Calculated properties

Q: What does r2SCAN+rVV10 give for AgHg2AlSe4 in I-42m?
A: The V/N is 26.6 Å³ per atom.